- TiNbSb (space group I4/mmm): r²SCAN (remark: metallic, and in good metals electrons carry most of the heat) B/G ratio 2.82, P-wave velocity V<sub>P</sub> 4.71 km s⁻¹, shear wave velocity 2.31 km s⁻¹, Debye-averaged speed of sound 2.59 km s⁻¹, Debye temperature 286 K, amorphous limit of the lattice thermal conductivity 0.71 W/(m K)
- intermetallic HfZrAu<sub>2</sub>Ga<sub>2</sub> (space group #187): r²SCAN color coordinate L* 79, colour parameter a* -1, b* 1, C* 2
- ScNi3 (space group R-3m): r²SCAN calculated band gap 0.00 eV
- intermetallic Ta<sub>4</sub>MoCr (space group #123): r²SCAN formation energy per atom -0.04 eV atom⁻¹
- C6H7NO6S2 (space group P-1): r²SCAN+rVV10 conduction-band effective mass 5.20 mₑ
- BaSO<sub>3</sub> (space group #6): r²SCAN B/G ratio 2.91, P-wave velocity V<sub>P</sub> 4.19 km s⁻¹, shear wave velocity 2.04 km s⁻¹, Debye-averaged speed of sound 2.29 km s⁻¹, Debye temperature 266 K, amorphous limit of the lattice thermal conductivity 0.70 W/(m K)
- MgSnP2O7 (space group P-1): r²SCAN avg. Bader vol. (Mg) 5.5 Å^3, avg. Bader vol. (Sn) 19.5 Å^3, avg. Bader vol. (P) 2.8 Å^3, avg. Bader vol. (O) 15.0 Å^3
- C26H20Mn2N4O12P2 (space group P-1): r²SCAN+rVV10 average N Bader charge -1.36 e, average H Bader charge 0.21 e, average Mn Bader charge 1.56 e, average C Bader charge 0.29 e, average P Bader charge 3.87 e, average O Bader charge -1.43 e
- Fr2MgF4 (space group I4/mmm): r²SCAN bulk elastic modulus 33 GPa
- Mn2Pt5Sn (space group Pbam): r²SCAN principal EFG component V<sub>zz</sub> at the Mn site -1.50 ×10²¹ V/m², Mn-site field-gradient asymmetry parameter 0.85, Mn quadrupolar coupling constant C<sub>Q</sub> (absolute value) 12.0 MHz, Mn NQR frequency ν<sub>NQR</sub> (highest line) 3.25 MHz, principal EFG component V<sub>zz</sub> at the Sn site 7.13 ×10²¹ V/m², Sn-site field-gradient asymmetry parameter 0.42
- NaLi<sub>2</sub>IBr<sub>2</sub> (space group #36): r²SCAN+rVV10 Li quadrupolar coupling constant C<sub>Q</sub> (absolute value) 0.038 MHz, Li NQR frequency ν<sub>NQR</sub> (highest line) 0.020 MHz, principal EFG component V<sub>zz</sub> at the I site -3.07 ×10²¹ V/m², I-site field-gradient asymmetry parameter 0.83, I quadrupolar coupling constant C<sub>Q</sub> (absolute value) 51.0 MHz, I NQR frequency ν<sub>NQR</sub> (highest line) 13.9 MHz
- La<sub>2</sub>Pd<sub>2</sub>Ge<sub>3</sub> (lanthanum palladium germanide) (space group #63): r²SCAN volume per atom 21.2 A^3/atom